Relaxed structures from a DFT study of N on Si's site at the C core of the basal 90° Shockley partial in SiC (P63mc)

They can include metastable forms and reference structures, such as a clean host or a free molecule. Learned potentials proposed many of the starting structures, and made any amorphous part.

The defect in the dipole's cell (C448NSi447, charge +1), relaxed in r2SCAN:
896
Lattice="19.5527 -20.1928 -1.5565 17.7566 20.1928 1.5522 0 0 12.3107" pbc="T T T"
C 10.743 -3 -0.209
C 8.904 -5.488 -0.07
Si 10.66 -4.88 -0.061
C 17.581 -17.964 -0.014
Si 19.371 -17.342 -0.009
C 19.455 -15.448 -0.01
Si 15.939 -14.794 -0.011
Si 21.243 -14.823 -0.011
C 15.969 -12.903 -0.011
C 21.282 -12.92 -0.013
Si 14.205 -12.275 -0.012
Si 19.511 -12.287 -0.012
Si 24.852 -12.31 -0.02
C 14.203 -10.399 -0.013
C 19.518 -10.394 -0.011
C 24.864 -10.399 -0.015
Si 12.428 -9.793 -0.012
Si 17.741 -9.764 -0.011
Si 23.082 -9.755 -0.012
Si 28.432 -9.762 -0.017
C 12.409 -7.916 -0.018
C 17.716 -7.87 -0.01
C 23.073 -7.844 -0.009
C 28.442 -7.833 -0.009
Si 8.887 -7.349 -0.036
Si 14.164 -7.278 -0.016
Si 19.487 -7.24 -0.01
Si 24.856 -7.198 -0.009
Si 30.235 -7.207 -0.017
C 14.112 -5.388 -0.018
C 19.429 -5.349 -0.008
C 24.826 -5.286 -0.003
C 30.261 -5.289 -0.021
Si 5.412 -4.812 -0.021
Si 15.861 -4.748 -0.013
Si 21.196 -4.705 -0.009
Si 32.083 -4.69 -0.011
Si 26.617 -4.618 0.031
C 5.502 -2.926 -0.016
C 15.722 -2.856 -0.022
C 21.076 -2.81 -0.012
C 32.166 -2.784 -0.016
Si 3.797 -2.237 0.013
Si 13.935 -2.239 0.005
Si 19.257 -2.196 -0.007
Si 24.639 -2.115 0.012
Si 30.376 -2.108 -0.029
C 13.787 -0.366 0.026
C 19.051 -0.311 -0.003
C 36.016 -0.303 -0.006
C 26.561 -2.684 0.091
C 4.066 -0.345 0.071
Si 5.939 0.247 0.123
Si 12.005 0.186 0.073
Si 27.169 0.537 0.371
Si 9.42 0.187 1.198
C 8.128 -3.023 1.338
Si 25.077 0.535 1.404
C 8.969 2.076 1.399
C 20.234 -17.98 1.533
C 22.12 -15.466 1.529
C 16.806 -15.431 1.527
Si 23.919 -14.85 1.521
Si 18.584 -14.807 1.527
C 13.325 -12.88 1.528
C 18.622 -12.91 1.527
C 23.953 -12.939 1.52
Si 16.855 -12.279 1.526
Si 22.177 -12.294 1.525
C 11.547 -10.408 1.527
C 16.856 -10.394 1.526
C 22.189 -10.393 1.527
C 27.539 -10.411 1.522
Si 9.772 -9.806 1.523
Si 15.082 -9.773 1.525
Si 20.406 -9.761 1.528
Si 25.759 -9.755 1.524
C 9.764 -7.937 1.51
C 15.056 -7.885 1.522
C 20.387 -7.86 1.529
C 25.761 -7.832 1.529
Si 11.523 -7.316 1.519
Si 16.819 -7.254 1.527
Si 22.165 -7.225 1.529
Si 27.548 -7.188 1.534
C 6.269 -5.45 1.513
C 11.499 -5.437 1.512
C 16.76 -5.366 1.527
C 22.113 -5.329 1.531
C 27.556 -5.268 1.547
Si 8.042 -4.876 1.453
Si 13.24 -4.782 1.531
Si 18.518 -4.725 1.529
Si 23.889 -4.675 1.533
Si 29.385 -4.656 1.533
C 2.899 -2.871 1.543
C 13.166 -2.893 1.548
C 18.39 -2.831 1.526
C 23.769 -2.781 1.535
C 29.455 -2.759 1.533
Si 6.401 -2.358 1.514
Si 11.416 -2.302 1.494
Si 16.586 -2.216 1.533
Si 21.932 -2.174 1.532
Si 33.121 -2.174 1.527
C 21.689 -0.292 1.53
C 33.364 -0.281 1.501
Si 19.892 0.329 1.54
Si 35.165 0.336 1.524
Si 29.927 0.395 1.524
C 14.379 2.174 1.546
C 19.723 2.221 1.541
Si 10.751 2.74 1.505
Si 5.181 2.798 1.543
Si 16.154 2.822 1.544
Si 21.469 2.866 1.54
Si 31.858 2.894 1.544
C 10.689 4.643 1.524
C 5.249 4.696 1.534
C 16.066 4.71 1.541
C 21.395 4.75 1.545
C 31.921 4.781 1.543
Si 7.055 5.306 1.506
Si 12.468 5.31 1.537
Si 17.838 5.355 1.542
Si 28.425 5.458 1.548
C 7.077 7.227 1.525
C 12.443 7.22 1.539
C 17.797 7.25 1.542
C 23.118 7.284 1.547
C 28.425 7.324 1.543
Si 10.654 7.851 1.536
Si 16.012 7.868 1.542
Si 21.341 7.888 1.544
Si 26.65 7.915 1.549
C 10.657 9.769 1.541
C 16.007 9.763 1.543
C 21.33 9.766 1.543
C 26.643 9.778 1.539
Si 14.229 10.401 1.543
Si 19.558 10.396 1.543
Si 24.869 10.385 1.54
C 14.253 12.307 1.546
C 19.575 12.287 1.544
C 24.871 12.257 1.535
Si 16.042 12.929 1.546
Si 21.349 12.899 1.542
C 16.1 14.823 1.549
C 21.395 14.782 1.543
Si 17.896 15.45 1.55
Si 27.66 -2.093 1.608
C 11.162 -0.432 1.59
C 1.353 -0.317 1.551
C 16.386 -0.331 1.555
Si 3.158 0.303 1.567
Si 14.573 0.287 1.587
C 3.356 2.194 1.55
C 30.083 2.289 1.558
C 24.91 2.387 1.552
Si 26.662 2.991 1.602
C 26.664 4.848 1.574
Si 23.146 5.404 1.551
C 18.012 17.346 1.556
Si 16.261 17.994 1.553
C 28.156 -0.239 1.737
C 6.76 -0.524 1.757
C 8.29 -0.531 2.471
Si 8.822 -2.354 2.906
Si 8.881 -7.34 3.046
C 8.881 -5.477 3.019
Si 10.615 -4.831 3.045
C 10.583 -2.937 3.029
Si 24.678 -2.12 3.045
C 24.406 -0.237 3.001
C 30.821 -0.249 3.015
Si 22.552 0.36 3.049
Si 7.939 2.714 2.968
C 7.956 4.635 3.021
C 17.577 -17.964 3.066
Si 19.367 -17.341 3.069
C 19.453 -15.447 3.067
Si 15.949 -14.78 3.067
Si 21.24 -14.822 3.066
C 15.975 -12.894 3.067
C 21.281 -12.919 3.064
Si 14.207 -12.274 3.068
Si 19.509 -12.286 3.066
Si 24.854 -12.312 3.057
C 14.203 -10.397 3.066
C 19.517 -10.393 3.067
C 24.866 -10.4 3.063
Si 12.429 -9.789 3.063
Si 17.739 -9.765 3.067
Si 23.083 -9.756 3.065
Si 28.432 -9.761 3.064
C 12.411 -7.914 3.055
C 17.713 -7.87 3.067
C 23.073 -7.844 3.068
C 28.442 -7.832 3.073
Si 14.169 -7.281 3.062
Si 19.484 -7.24 3.068
Si 24.857 -7.199 3.068
Si 30.235 -7.207 3.075
C 14.126 -5.402 3.063
C 19.425 -5.349 3.069
C 24.828 -5.289 3.069
C 30.263 -5.29 3.084
Si 5.418 -4.817 3.064
Si 15.869 -4.745 3.07
Si 21.193 -4.707 3.069
Si 32.09 -4.697 3.074
Si 26.62 -4.621 3.076
C 5.524 -2.939 3.066
C 15.762 -2.851 3.077
C 21.068 -2.815 3.068
C 32.185 -2.802 3.079
C 26.568 -2.688 3.079
Si 3.802 -2.248 3.078
Si 13.979 -2.243 3.092
Si 19.251 -2.199 3.07
Si 30.414 -2.112 3.07
C 3.983 -0.351 3.109
C 13.698 -0.366 3.14
C 19.04 -0.315 3.071
C 36.007 -0.302 3.075
Si 5.772 0.239 3.145
Si 0.509 0.321 3.094
Si 17.246 0.311 3.085
Si 32.566 0.361 3.052
C 6.071 2.128 3.065
C 11.661 2.112 3.08
C 17.067 2.203 3.08
C 22.352 2.247 3.081
C 32.711 2.256 3.077
C 27.526 2.378 3.149
Si 2.488 2.831 3.092
Si 13.453 2.782 3.087
Si 18.824 2.844 3.078
Si 24.07 2.93 3.101
Si 34.486 2.871 3.077
Si 29.277 2.999 3.093
C 13.376 4.677 3.079
C 18.739 4.73 3.08
C 24.029 4.802 3.101
C 29.3 4.853 3.083
Si 9.759 5.272 3.061
Si 15.157 5.335 3.081
Si 20.5 5.374 3.082
Si 25.782 5.445 3.107
Si 31.07 5.437 3.082
C 9.759 7.201 3.072
C 15.121 7.236 3.081
C 20.462 7.263 3.082
C 25.769 7.313 3.091
Si 7.978 7.861 3.068
Si 13.333 7.858 3.08
Si 18.683 7.878 3.081
Si 23.993 7.904 3.085
Si 29.309 7.919 3.083
C 13.332 9.764 3.082
C 18.673 9.765 3.082
C 23.984 9.773 3.079
Si 11.553 10.417 3.08
Si 16.899 10.399 3.082
Si 22.212 10.392 3.081
C 11.569 12.341 3.084
C 16.921 12.297 3.084
C 22.221 12.274 3.08
Si 18.702 12.918 3.084
Si 23.994 12.87 3.073
Si 13.368 12.95 3.084
C 18.759 14.808 3.087
C 13.414 14.85 3.085
Si 20.544 15.428 3.085
Si 15.225 15.467 3.088
C 15.334 17.366 3.089
Si 18.919 17.98 3.096
Si 11.825 0.217 3.189
Si 27.876 0.564 3.443
Si 8.346 0.216 4.294
C 8.078 -3.006 4.501
Si 29.971 0.54 4.473
C 8.798 2.079 4.499
C 20.233 -17.978 4.607
Si 22.038 -17.359 4.61
C 22.12 -15.464 4.603
C 16.804 -15.433 4.606
Si 18.583 -14.808 4.607
Si 23.919 -14.849 4.596
C 13.322 -12.885 4.607
C 18.621 -12.911 4.606
C 23.953 -12.939 4.596
Si 16.855 -12.279 4.607
Si 22.177 -12.294 4.602
C 11.549 -10.404 4.603
C 16.856 -10.393 4.607
C 22.189 -10.393 4.604
C 27.538 -10.412 4.599
Si 9.772 -9.807 4.599
Si 15.082 -9.772 4.605
Si 20.406 -9.759 4.605
Si 25.759 -9.754 4.602
C 9.764 -7.941 4.584
C 15.056 -7.886 4.604
C 20.387 -7.857 4.607
C 25.759 -7.83 4.607
Si 11.524 -7.318 4.59
Si 16.819 -7.254 4.607
Si 22.166 -7.222 4.607
Si 27.543 -7.179 4.613
C 6.264 -5.461 4.598
C 11.503 -5.449 4.582
C 16.763 -5.368 4.61
C 22.118 -5.323 4.608
C 27.533 -5.244 4.625
Si 8.025 -4.869 4.558
Si 13.246 -4.797 4.604
Si 18.52 -4.725 4.61
Si 23.899 -4.668 4.607
Si 29.339 -4.605 4.609
C 2.912 -2.865 4.622
C 13.181 -2.917 4.615
C 18.402 -2.833 4.613
C 23.801 -2.766 4.599
C 29.337 -2.631 4.605
Si 11.422 -2.366 4.631
Si 6.393 -2.298 4.61
Si 16.608 -2.216 4.618
Si 21.94 -2.173 4.603
Si 33.131 -2.175 4.609
C 1.369 -0.318 4.641
C 16.402 -0.331 4.623
C 21.688 -0.293 4.58
C 33.365 -0.282 4.607
Si 14.598 0.29 4.64
Si 19.889 0.327 4.602
Si 35.163 0.337 4.617
Si 25.117 0.387 4.6
C 3.371 2.187 4.634
C 14.396 2.179 4.621
C 19.717 2.219 4.616
C 24.957 2.286 4.632
C 30.141 2.391 4.622
Si 10.682 2.684 4.595
Si 5.202 2.782 4.626
Si 16.162 2.825 4.62
Si 21.461 2.865 4.617
Si 31.892 2.937 4.618
C 10.656 4.614 4.608
C 5.257 4.686 4.614
C 16.071 4.713 4.619
C 21.392 4.751 4.621
C 26.662 4.835 4.649
C 31.94 4.811 4.619
Si 7.064 5.293 4.585
Si 12.453 5.295 4.615
Si 17.84 5.357 4.619
Si 23.14 5.417 4.627
Si 28.425 5.448 4.631
C 7.08 7.219 4.602
C 12.435 7.212 4.617
C 17.799 7.251 4.62
C 23.114 7.292 4.624
C 28.425 7.318 4.624
Si 10.652 7.851 4.613
Si 16.014 7.87 4.619
Si 21.339 7.891 4.621
Si 26.651 7.915 4.626
C 10.657 9.769 4.618
C 16.007 9.764 4.62
C 21.328 9.769 4.62
C 26.644 9.778 4.616
Si 14.23 10.403 4.62
Si 19.558 10.397 4.621
Si 24.868 10.385 4.617
C 14.253 12.31 4.623
C 19.575 12.288 4.622
C 24.868 12.257 4.612
Si 16.042 12.93 4.623
Si 21.349 12.899 4.62
C 16.1 14.825 4.626
C 21.398 14.781 4.621
Si 17.897 15.451 4.627
C 18.014 17.35 4.634
Si 16.259 17.995 4.631
Si 27.378 -2.064 4.674
C 6.605 -0.403 4.686
Si 3.187 0.297 4.667
Si 26.668 2.973 4.676
C 11.027 -0.54 4.833
C 26.892 -0.232 4.798
C 9.489 -0.553 5.514
Si 8.986 -2.38 5.981
C 17.581 -17.964 6.141
Si 19.371 -17.341 6.146
C 19.455 -15.448 6.145
Si 15.938 -14.794 6.144
Si 21.243 -14.823 6.143
C 15.969 -12.902 6.144
C 21.282 -12.92 6.142
Si 14.205 -12.272 6.144
Si 19.511 -12.286 6.143
Si 24.852 -12.31 6.135
C 14.202 -10.395 6.144
C 19.518 -10.393 6.144
C 24.864 -10.399 6.141
Si 12.426 -9.786 6.142
Si 17.74 -9.763 6.145
Si 23.082 -9.755 6.143
Si 28.432 -9.762 6.139
C 12.406 -7.907 6.139
C 17.714 -7.868 6.147
C 23.073 -7.844 6.146
C 28.442 -7.833 6.146
Si 8.882 -7.353 6.121
Si 14.167 -7.28 6.145
Si 19.485 -7.239 6.147
Si 24.856 -7.198 6.147
Si 30.235 -7.207 6.138
C 8.892 -5.501 6.096
C 14.123 -5.401 6.149
C 19.427 -5.348 6.15
C 30.261 -5.289 6.134
Si 10.643 -4.886 6.143
Si 5.418 -4.812 6.137
Si 21.195 -4.705 6.148
Si 32.083 -4.69 6.144
C 5.521 -2.925 6.146
C 21.073 -2.81 6.147
C 32.166 -2.784 6.139
Si 30.376 -2.108 6.127
C 24.231 -0.261 6.103
C 36.018 -0.304 6.15
C 30.644 -0.216 6.079
Si 22.487 0.351 6.129
Si 32.499 0.371 6.125
C 11.688 2.114 6.14
Si 7.952 2.724 6.087
C 7.959 4.642 6.124
Si 9.76 5.278 6.143
Si 7.978 7.861 6.145
C 24.825 -5.286 6.152
Si 15.869 -4.747 6.151
Si 26.617 -4.618 6.186
C 10.661 -3.053 6.181
C 15.765 -2.855 6.159
C 26.56 -2.684 6.247
Si 3.809 -2.239 6.171
Si 13.989 -2.25 6.156
Si 19.253 -2.197 6.155
Si 24.637 -2.116 6.167
C 13.785 -0.366 6.181
C 4.067 -0.346 6.228
C 19.05 -0.313 6.154
Si 11.995 0.227 6.219
Si 0.505 0.323 6.168
Si 17.24 0.31 6.166
C 6.102 2.139 6.183
C 17.065 2.202 6.163
C 22.344 2.246 6.151
C 32.699 2.257 6.155
C 27.514 2.355 6.227
Si 13.465 2.795 6.152
Si 18.824 2.841 6.159
Si 24.065 2.934 6.154
Si 29.268 2.947 6.176
Si 34.482 2.868 6.158
C 13.381 4.685 6.154
C 18.739 4.728 6.159
C 24.027 4.804 6.159
C 29.293 4.822 6.169
Si 15.16 5.338 6.156
Si 20.5 5.373 6.16
Si 25.782 5.443 6.181
Si 31.063 5.427 6.16
C 9.759 7.205 6.151
C 15.123 7.238 6.157
C 20.463 7.262 6.161
C 25.769 7.312 6.167
Si 13.334 7.858 6.155
Si 18.683 7.878 6.16
Si 23.993 7.903 6.163
Si 29.31 7.922 6.159
C 13.333 9.763 6.157
C 18.673 9.765 6.16
C 23.984 9.772 6.157
Si 11.555 10.413 6.158
Si 16.899 10.399 6.16
Si 22.211 10.39 6.159
C 11.575 12.33 6.162
C 16.921 12.298 6.162
C 22.22 12.271 6.158
Si 13.37 12.947 6.164
Si 18.703 12.919 6.162
Si 23.992 12.865 6.153
C 13.42 14.847 6.167
C 18.761 14.81 6.164
Si 20.548 15.43 6.164
Si 15.228 15.466 6.166
C 15.34 17.364 6.169
Si 18.926 17.979 6.175
Si 5.939 0.244 6.276
Si 27.169 0.537 6.526
Si 9.408 0.209 7.353
Si 8.043 -4.875 7.621
C 8.128 -3.021 7.556
Si 25.077 0.535 7.559
C 8.967 2.092 7.565
C 20.234 -17.98 7.688
C 22.12 -15.466 7.684
C 16.806 -15.431 7.682
Si 23.919 -14.85 7.676
Si 18.584 -14.807 7.682
C 13.325 -12.88 7.683
C 18.622 -12.91 7.682
C 23.953 -12.939 7.676
Si 16.855 -12.28 7.682
Si 22.177 -12.294 7.68
C 11.547 -10.408 7.681
C 16.856 -10.394 7.682
C 22.189 -10.393 7.682
C 27.539 -10.411 7.677
Si 9.772 -9.807 7.679
Si 15.082 -9.773 7.684
Si 20.406 -9.761 7.683
Si 25.759 -9.754 7.68
C 9.764 -7.939 7.668
C 15.056 -7.885 7.685
C 20.387 -7.86 7.685
C 25.76 -7.832 7.684
Si 11.525 -7.32 7.686
Si 16.819 -7.253 7.687
Si 22.164 -7.225 7.685
Si 27.548 -7.188 7.689
C 6.269 -5.45 7.674
C 11.503 -5.446 7.698
C 16.76 -5.365 7.693
C 22.113 -5.329 7.687
C 27.556 -5.268 7.702
Si 13.239 -4.783 7.685
Si 18.517 -4.725 7.691
Si 23.888 -4.675 7.689
Si 29.385 -4.656 7.688
C 2.9 -2.87 7.696
C 13.167 -2.892 7.695
C 18.388 -2.831 7.699
C 23.769 -2.781 7.691
C 29.455 -2.759 7.688
Si 6.401 -2.358 7.697
Si 11.418 -2.297 7.724
Si 16.583 -2.216 7.709
Si 21.932 -2.174 7.689
Si 33.121 -2.174 7.682
C 11.158 -0.428 7.742
C 1.354 -0.317 7.707
C 16.386 -0.332 7.717
C 21.689 -0.292 7.686
C 33.364 -0.28 7.656
Si 3.16 0.303 7.724
Si 14.575 0.288 7.732
Si 19.892 0.329 7.696
Si 35.165 0.336 7.679
Si 29.927 0.395 7.679
C 3.357 2.194 7.706
C 14.379 2.175 7.705
C 19.723 2.221 7.697
C 30.083 2.289 7.714
C 24.91 2.387 7.707
Si 10.75 2.747 7.67
Si 5.182 2.797 7.698
Si 16.154 2.823 7.7
Si 21.469 2.866 7.695
Si 31.858 2.894 7.699
C 10.689 4.649 7.687
C 5.249 4.696 7.69
C 16.066 4.711 7.697
C 21.395 4.75 7.7
C 26.664 4.848 7.729
C 31.921 4.782 7.698
Si 7.055 5.307 7.662
Si 12.469 5.312 7.693
Si 17.838 5.356 7.697
Si 23.146 5.404 7.706
Si 28.425 5.459 7.703
C 7.077 7.228 7.681
C 12.443 7.222 7.695
C 17.797 7.25 7.698
C 23.118 7.284 7.703
C 28.425 7.325 7.697
Si 10.654 7.852 7.692
Si 16.012 7.869 7.698
Si 21.341 7.888 7.7
Si 26.65 7.916 7.703
C 10.657 9.769 7.696
C 16.007 9.763 7.699
C 21.33 9.767 7.698
C 26.644 9.779 7.694
Si 14.229 10.401 7.699
Si 19.559 10.397 7.699
Si 24.867 10.383 7.695
C 14.253 12.307 7.702
C 19.576 12.288 7.7
C 24.867 12.253 7.691
Si 16.042 12.929 7.702
Si 21.35 12.899 7.698
C 16.101 14.824 7.704
C 21.399 14.783 7.7
Si 17.897 15.45 7.704
C 18.014 17.346 7.71
Si 16.263 17.994 7.707
Si 27.66 -2.093 7.763
Si 26.662 2.992 7.757
C 6.761 -0.522 7.918
C 28.156 -0.239 7.892
C 8.287 -0.516 8.629
Si 8.836 -2.326 9.116
Si 7.937 2.718 9.125
C 17.576 -17.964 9.221
Si 19.367 -17.34 9.224
C 19.452 -15.447 9.222
Si 15.949 -14.781 9.222
Si 21.24 -14.822 9.221
C 15.976 -12.895 9.222
C 21.281 -12.919 9.219
Si 14.208 -12.277 9.223
Si 19.509 -12.287 9.221
Si 24.854 -12.311 9.213
C 14.205 -10.402 9.222
C 19.518 -10.394 9.222
C 24.866 -10.4 9.218
Si 12.431 -9.799 9.218
Si 17.74 -9.765 9.222
Si 23.083 -9.756 9.221
Si 28.432 -9.761 9.219
C 12.416 -7.928 9.213
C 17.715 -7.871 9.224
C 23.074 -7.844 9.223
C 28.442 -7.832 9.229
Si 8.886 -7.339 9.202
Si 14.166 -7.279 9.223
Si 19.486 -7.241 9.224
Si 24.857 -7.199 9.223
Si 30.235 -7.207 9.23
C 8.89 -5.469 9.182
C 14.114 -5.388 9.23
C 19.427 -5.35 9.227
C 24.829 -5.289 9.224
C 30.263 -5.29 9.239
Si 5.412 -4.817 9.221
Si 10.63 -4.83 9.24
Si 15.86 -4.745 9.234
Si 21.194 -4.707 9.226
Si 32.09 -4.697 9.229
Si 26.62 -4.621 9.231
C 5.505 -2.938 9.23
C 21.07 -2.815 9.227
C 32.186 -2.802 9.234
C 26.569 -2.688 9.234
Si 3.791 -2.247 9.236
Si 13.917 -2.231 9.248
Si 19.254 -2.197 9.232
Si 24.679 -2.119 9.2
Si 30.414 -2.112 9.225
C 19.042 -0.314 9.229
C 36.006 -0.302 9.23
C 24.407 -0.237 9.156
C 30.821 -0.249 9.17
Si 0.508 0.321 9.249
Si 17.248 0.314 9.241
Si 22.553 0.36 9.204
Si 32.566 0.361 9.207
C 6.07 2.13 9.222
C 17.07 2.204 9.236
C 22.353 2.247 9.236
C 32.711 2.256 9.232
Si 2.488 2.831 9.247
Si 13.451 2.773 9.246
Si 18.826 2.845 9.233
Si 34.486 2.871 9.231
Si 29.277 2.999 9.248
C 7.955 4.638 9.18
C 13.372 4.67 9.235
C 18.74 4.731 9.236
C 29.3 4.853 9.238
Si 9.758 5.276 9.218
Si 15.155 5.332 9.236
Si 20.5 5.375 9.237
Si 31.07 5.437 9.237
C 9.758 7.203 9.229
C 15.12 7.234 9.236
C 20.462 7.263 9.238
C 25.769 7.312 9.246
Si 7.977 7.862 9.224
Si 13.332 7.858 9.236
Si 18.683 7.878 9.237
Si 23.993 7.904 9.241
Si 29.309 7.918 9.237
C 13.332 9.764 9.238
C 18.673 9.765 9.237
C 23.984 9.772 9.236
Si 11.553 10.418 9.236
Si 16.899 10.398 9.238
Si 22.212 10.392 9.236
C 11.569 12.341 9.24
C 16.921 12.297 9.24
C 22.221 12.273 9.236
Si 18.702 12.918 9.239
Si 23.994 12.87 9.23
Si 13.368 12.95 9.239
C 18.759 14.808 9.242
C 13.414 14.851 9.24
Si 20.544 15.428 9.24
Si 15.225 15.467 9.242
C 15.334 17.366 9.244
Si 18.919 17.98 9.25
C 15.713 -2.852 9.261
C 13.7 -0.363 9.293
C 3.985 -0.35 9.268
Si 5.776 0.242 9.304
Si 11.844 0.178 9.326
C 11.655 2.084 9.253
C 27.526 2.378 9.304
Si 24.07 2.93 9.256
C 24.029 4.802 9.256
Si 25.782 5.445 9.262
C 10.662 -2.889 9.395
Si 27.876 0.564 9.599
Si 8.358 0.214 10.434
Si 29.971 0.54 10.628
C 9.764 -7.948 10.74
Si 11.527 -7.348 10.744
C 11.505 -5.489 10.734
Si 8.015 -4.871 10.71
C 8.048 -3.012 10.651
C 21.69 -0.292 10.735
C 8.794 2.074 10.658
Si 10.675 2.679 10.748
Si 7.062 5.294 10.742
C 20.233 -17.978 10.762
Si 22.037 -17.358 10.766
C 22.119 -15.464 10.758
C 16.804 -15.433 10.761
Si 18.583 -14.809 10.762
Si 23.918 -14.848 10.751
C 13.322 -12.888 10.762
C 18.622 -12.911 10.761
C 23.952 -12.938 10.752
Si 16.855 -12.28 10.762
Si 22.177 -12.294 10.757
C 11.549 -10.408 10.759
C 16.857 -10.394 10.762
C 22.189 -10.394 10.759
C 27.538 -10.412 10.754
Si 9.771 -9.813 10.754
Si 15.082 -9.773 10.76
Si 20.407 -9.76 10.761
Si 25.759 -9.754 10.758
C 15.056 -7.885 10.76
C 20.389 -7.858 10.762
C 25.759 -7.83 10.763
Si 16.821 -7.256 10.762
Si 22.168 -7.222 10.762
Si 27.544 -7.179 10.768
C 6.259 -5.463 10.753
C 16.762 -5.369 10.765
C 22.12 -5.324 10.764
C 27.533 -5.244 10.781
Si 13.203 -4.791 10.76
Si 18.519 -4.725 10.765
Si 23.9 -4.668 10.762
Si 29.339 -4.605 10.764
C 2.901 -2.865 10.778
C 12.953 -2.856 10.779
C 18.393 -2.832 10.768
C 23.804 -2.766 10.754
C 29.338 -2.631 10.761
N 11.406 -2.405 10.812
Si 6.373 -2.296 10.766
Si 16.595 -2.212 10.773
Si 21.944 -2.172 10.758
Si 33.131 -2.175 10.764
Si 27.379 -2.064 10.829
C 6.618 -0.403 10.849
C 1.367 -0.317 10.797
C 16.402 -0.329 10.779
C 33.364 -0.282 10.762
Si 3.184 0.299 10.823
Si 14.602 0.29 10.794
Si 19.891 0.329 10.757
Si 35.163 0.337 10.772
Si 25.118 0.387 10.755
C 3.37 2.189 10.79
C 14.401 2.174 10.776
C 19.719 2.221 10.771
C 24.957 2.286 10.788
C 30.141 2.391 10.777
Si 5.2 2.784 10.782
Si 16.165 2.826 10.775
Si 21.462 2.866 10.772
Si 31.892 2.937 10.773
Si 26.668 2.973 10.831
C 10.654 4.609 10.763
C 5.256 4.687 10.77
C 16.07 4.711 10.774
C 21.392 4.752 10.776
C 26.662 4.835 10.804
C 31.94 4.81 10.774
Si 12.45 5.29 10.77
Si 17.84 5.357 10.775
Si 23.14 5.417 10.782
Si 28.425 5.447 10.787
C 7.08 7.22 10.759
C 12.435 7.209 10.772
C 17.798 7.251 10.775
C 23.114 7.292 10.78
C 28.425 7.317 10.778
Si 10.652 7.852 10.769
Si 16.013 7.868 10.775
Si 21.339 7.891 10.777
Si 26.651 7.913 10.781
C 10.657 9.769 10.773
C 16.007 9.763 10.776
C 21.328 9.768 10.775
C 26.643 9.775 10.771
Si 14.23 10.403 10.776
Si 19.557 10.397 10.776
Si 24.869 10.386 10.772
C 14.253 12.31 10.778
C 19.574 12.287 10.778
C 24.871 12.26 10.768
Si 16.042 12.93 10.778
Si 21.348 12.898 10.776
C 16.099 14.825 10.781
C 21.394 14.78 10.777
Si 17.896 15.451 10.782
C 18.012 17.35 10.788
Si 16.258 17.995 10.785
C 11.045 -0.697 10.989
C 26.893 -0.232 10.954
C 9.559 -0.608 11.59
Si 8.998 -2.391 12.077
C 30.644 -0.216 12.235
Si 7.948 2.721 12.241
C 24.231 -0.261 12.259
Si 0.504 0.323 12.323
Si 17.242 0.314 12.321
Si 22.488 0.351 12.285
Si 32.499 0.371 12.28
C 6.1 2.14 12.338
C 11.681 2.075 12.272
C 17.067 2.204 12.317
C 22.344 2.247 12.307
C 32.699 2.257 12.311
Si 13.464 2.781 12.301
Si 18.826 2.842 12.314
Si 24.065 2.934 12.31
Si 29.268 2.947 12.331
Si 34.482 2.868 12.313
C 7.958 4.64 12.279
C 13.376 4.674 12.309
C 18.74 4.729 12.314
C 24.027 4.804 12.314
C 29.293 4.821 12.324
Si 9.758 5.278 12.297
Si 15.157 5.333 12.311
Si 20.501 5.373 12.316
Si 25.782 5.443 12.336
Si 31.063 5.425 12.315
C 9.759 7.204 12.306
C 15.121 7.234 12.313
C 20.463 7.263 12.316
C 25.769 7.311 12.323
Si 7.977 7.861 12.301
Si 13.333 7.856 12.31
Si 18.683 7.878 12.315
Si 23.994 7.904 12.318
Si 29.31 7.919 12.315
C 13.333 9.761 12.313
C 18.672 9.765 12.315
C 23.985 9.773 12.313
Si 11.555 10.412 12.313
Si 16.898 10.398 12.315
Si 22.211 10.39 12.314
C 11.575 12.33 12.318
C 16.92 12.297 12.317
C 22.219 12.271 12.313
Si 13.37 12.947 12.319
Si 18.701 12.918 12.317
Si 23.991 12.864 12.308
C 13.42 14.847 12.323
C 18.758 14.809 12.32
Si 20.543 15.431 12.319
Si 15.228 15.466 12.321
C 15.34 17.364 12.325
Si 18.919 17.98 12.331
C 27.514 2.354 12.383
